Simulation summary

Compound; Space group; Functional; Formation energy from the elements [eV/atom]
Ge7Ti10; P-31m, no. 162; r2SCAN; -0.74